Simulation summary

With HSE06 on r2SCAN+rVV10 geometries, we obtain for a (111) SrTiO3/CaHfO3 perovskite SL (alternating layers 2 and 2 cation planes thick, mechanically free) (remark: not checked against measurements) an excess energy over a mechanical mixture of 0.5 perovskite SrTiO3 and 0.5 perovskite CaHfO3 of 111.0 meV per formula unit.